Within r²SCAN+rVV10, pseudomorphic Ir/Al(110) is found to have a biaxial misfit strain relative to the film's own fcc (110) plane (tensile positive) of 4.1 %.

The vacancy-mediated Si self-diffusion jump in tetragonal Mo5Si3 (pentamolybdenum trisilicide) (I4/mcm) (diffusion step between symmetry-related 8h Si positions 3.33 Å apart, shift of 0.17, -0.17, -0.5 in fractions of a, b, c) was studied in r2SCAN meta-GGA (remark: not checked against measurements), where its migration energy Em equals 3.00 eV.

the gas-phase reaction Ti(NEt2)(OMe)3 → TiH(OMe)3 + EtN=CHMe was studied in PBE0-D3(BJ), where its size of the imaginary frequency along the reaction coordinate at the transition state equals 248 cm^-1, its dTS(C-H), breaking bond equals 2.008 angstrom, its dTS(Ti-N), breaking bond equals 2.308 angstrom and its forming Ti-H bond length in the transition state equals 1.769 angstrom.

Within optB88-vdW//r²SCAN+rVV10, the reaction [C2H3O2]* + Hf(NMe2)4 → NMe2* + [C2H3O2]Hf(NMe2)3* (Hf(NMe2)4 = tetrakis(dimethylamido)hafnium) at a full inhibitor layer of acetic acid (bound by AcOH + OH* → C2H3O2* + H2O; 5.4 per nm²), less one molecule per cell, on OH-terminated amorphous Al2O3 (7.2 OH nm⁻²) (1.11 nm² supercell) (remark: not checked against measurements; in the adsorbed product the ligand only bridges to the surface; one patch of a glass that a learned potential made; the reference layer relaxed to a lower form; the slab has a lower form) is found to have a ΔEr for forming the adsorbed products from the non-interacting reactants of -0.99 eV.